{"formula": "Zr2PdGe2", "sg": "P4/mbm", "case": "neutral Ge-on-Pd antisite, 30-atom cell", "xc": "PBEsol+DMFT", "largest paramagnetic-state d-shell local moment at long times [μ_B]": 0.031, "maximum equal-time d-shell moment [μ_B]": 0.778}